First-principles data

We ran r2SCAN+rVV10 on an unsupported 8-cation-layer ZrO2 (110) slab cleaved from the monoclinic P21/c phase (with 5 H2O taken up on each face per 39 Å² cell) (remark: this method missed its lab check) and found that its specific surface energy (mean of both faces, relative to the crystal and free H2O at 0 K) is -0.89 J/m^2 and its E_ads per H2O on the clean slab (negative if exothermic) is -1.253 eV.

When a slab model of the orthorhombic Pbcn HfO2 (100) surface (free-standing, 6 cation layers) (indexed on a 4.9 × 5.7 × 5.2 Å cell, at -1.5% biaxial strain, bare) is calculated with one-shot HSE06 on r2SCAN+rVV10 orbitals and geometries (remark: not checked against measurements), the specific surface energy (mean of both faces, relative to the equally strained crystal) is 2.09 J/m^2, the formation energy from unstrained monoclinic (P21/c) bulk is 705.7 meV per cation and the energy of the corresponding bulk at the same strain with respect to unstrained monoclinic (P21/c) bulk is 79.8 meV per cation.

When a free-standing (110) film of 6 cation layers cut from tetragonal (P42/nmc) Hf0.5Zr0.5O2 (indexed on a 3.6 × 3.6 × 5.2 Å cell, Hf and Zr in alternate planes, with 3 H2O taken up on each face per 26 Å² cell) is calculated with r2SCAN on r2SCAN+rVV10 geometries (remark: the same calculation in r2SCAN+rVV10 missed its lab check), the specific surface energy (mean of both faces, relative to the crystal and free H2O at 0 K) is -0.60 J/m^2 and the E_ads per H2O on the clean slab (negative if exothermic) is -1.373 eV.